Q: What does PBE0-D3(BJ)//ωB97X-D3(BJ) give for gaseous SiF3(NHMe) (name: trifluoro(methylamino)silane) (remark: not checked against measurements; the ion is at best metastable)?
A: The vertical detachment energy of the anion is 1.82 eV.

Q: What does r2SCAN meta-GGA give for a Ga atom (bonded to 4 O; 2.39 Å from the defect) at interstitial H (charge +1; as a hydroxyl; nearest metals Ga at 2.4 Å, Ga at 2.5 Å, Ga at 2.7 Å, Ga at 3.1 Å and Ga at 3.3 Å) in Ga2O3 (amorphous) (remark: not checked against measurements; a learned potential made the glass; includes a lasting rearrangement of the glass; without the cell's charged background, about 0.2 eV higher per unit of positive charge; with the core hole its sign may differ)?
A: The initial-state chemical shift of the Ga 1s binding energy from its mean in the defect-free film is 0.06 eV and the Ga 1s binding energy shift without final-state effects, relative to the same atom in the absence of the defect is 0.23 eV.

Task: estimate the r²SCAN-D4//ωB97X-D3(BJ) result for the Ir⁺ + OH⁻ ion-pair channel in electron collisions with gas-phase Ir(OH) (remark: not checked against measurements; a ground state's spin is unsure).
Answer: minimum energy thermochemically required for the reaction at 0 K 10.72 eV

Q: What does a mean-field microkinetic model on optB88-vdW//rev-vdW-DF2 (worse than guessing on published processes) give for thermal ALD of Al3Sc on Al/Sc-terminated Al3Sc(111) from Sc(MeCp)3, then Al(CH3CH(CH2)CH3)3 (doses: 10 Pa for 2 s then 100 Pa for 10 s, with 5 s purges) (remark: this model missed its lab check; growth from the precursor alone may be false; the precursor already loosens a ligand as it lands; the model has no sink for the precursor's carbon, so any that stays limits growth; the cycles deposit an excess of the co-reactant's metal, with solid C favoured)?
A: The net Al gain per ALD cycle at a substrate temperature of 300 °C is 26000 atoms/nm² and the net Sc gain per ALD cycle at a substrate temperature of 300 °C is 0.00 atoms/nm².

Task: estimate the DFT (PBEsol) result for an adsorbed Co5 cluster on the basal plane of monolayer 1T-HfS2 (lowest form found, unreacted with the surface) (remark: the same calculation in r2SCAN+rVV10 missed its lab check; rests on an intact structure that is metastable against reacting with the surface; the flat form isn't level).
Answer: energy released per atom when isolated adatoms aggregate into the cluster (positive if exothermic) -0.09 eV, ΔE for detaching one adatom to infinite separation on the surface -0.16 eV, excess energy per atom relative to the bulk metal 1.06 eV, average energy per atom needed to remove all atoms of the cluster from the surface to vacuum as free atoms 4.76 eV and energy cost of dividing into two surface-bound clusters with 3 and 2 atoms -0.03 eV

Q: What does RPBE on r²SCAN geometries give for Rh on W's site in amorphous W4N (mean over sites) (remark: not checked against measurements; a learned potential made the glass; other atoms move most in some hops; sites were chosen for an easy hop of the host's atom)?
A: The migration energy for exchange with a neighbouring W vacancy is 0.56 eV.

Q: What does r²SCAN ΔSCF on r²SCAN+rVV10 geometries give for a C atom (bonded to 3 H and C; 5.5 Å above the adsorbate-free surface's top heavy atom; one of 3 alike) of intact adsorbed Si(OEt)4 on Ru(0001) with one hcp-bound O atom per four top-layer Ru atoms (2×2 periodicity) (coverage 0.99 per nm²) (remark: not checked against measurements)?
A: The initial-state part of the C 1s shift (relative to C bonded to 3 H and C in gaseous Si(OEt)4, after adding the adsorbate-free surface's work function) is 1.76 eV.

Q: What does PBE0-D3(BJ)//ωB97X-D3(BJ) give for the gas-phase dissociative ionization e⁻ + GeMe3(NCO) → GeMe2(NCO) + CH3⁺ + 2 e⁻ (remark: not checked against measurements)?
A: The minimum energy thermochemically required for the reaction at 0 K is 13.31 eV.